DFT results

Q: What does r2SCAN+rVV10 (on a learned potential's structures, which DFT didn't relax again where its forces were small, with any size correction from that potential's own relaxations) give for Rb₄H₃Cl (Im3̄m, No. 229) (ion: H, by: vacancy, directions: 3)?
A: The migration barrier Em for 3D H diffusion by the vacancy mechanism is 0.07 eV.